Ge$_{2}$SSe (space group P2$_{1}$/m) by phonons at Γ and the response to a field (r2SCAN+rVV10) -> static permittivity, as AMSET was given it 18.9, polar phonon's effective energy 30 meV
AgAlCdTe$_{3}$ (space group Cm) by phonons at Γ and the response to a field (r2SCAN+rVV10) -> static permittivity, as AMSET was given it 10.1, polar phonon's effective energy 22 meV
Cu2Ga2TeSe3 (space group C2), temperature: 900, bands: hse06, carriers: holes, doping: 19 by phonons at Γ and the response to a field (r2SCAN) -> static permittivity, as AMSET was given it 12.6, polar phonon's effective energy 28 meV
CsLiZnS2 (space group I-4m2) by phonons at Γ and the response to a field (r2SCAN) -> static permittivity, as AMSET was given it 9.0, polar phonon's effective energy 26 meV
AgGaSe$_{4}$Sn (space group I$\bar{4}$) by phonons at Γ and the response to a field (r2SCAN+rVV10) -> static permittivity, as AMSET was given it 10.5, polar phonon's effective energy 21 meV
AgCd$_{2}$InS$_{4}$ (space group Cm) by phonons at Γ and the response to a field (r2SCAN+rVV10) -> static permittivity, as AMSET was given it 9.7, polar phonon's effective energy 29 meV
wurtzite CdS (space group P6$_{3}$mc), temperature: 600, bands: hse06, carriers: electrons, doping: 19 by phonons at Γ and the response to a field (r2SCAN+rVV10) -> static permittivity, as AMSET was given it 8.7, polar phonon's effective energy 37 meV
Ag$_{2}$MgSe$_{4}$Si (space group I$\bar{4}$2m) by phonons at Γ and the response to a field (r2SCAN) -> static permittivity, as AMSET was given it 8.6, polar phonon's effective energy 30 meV
stillwellite-type AsBBaO$_{5}$ by phonons at Γ and the response to a field (r2SCAN) -> static permittivity, as AMSET was given it 8.6, polar phonon's effective energy 43 meV
Cu$_{2}$SiTe$_{3}$ (space group Cc), temperature: 600, carriers: electrons, doping: 19 by r2SCAN -> static permittivity, as AMSET was given it 15.9, polar phonon's effective energy 27 meV, longitudinal modulus, as AMSET was given it 96 GPa
MgTe$_{4}$Zn$_{3}$ (space group I$\bar{4}$2m), temperature: 300, bands: hse06, carriers: electrons, doping: 18 by phonons at Γ and the response to a field (r2SCAN) -> static permittivity, as AMSET was given it 9.7, polar phonon's effective energy 27 meV
TeSe3O (space group P1) by phonons at Γ and the response to a field (r2SCAN+rVV10) -> static permittivity, as AMSET was given it 19.7, polar phonon's effective energy 22 meV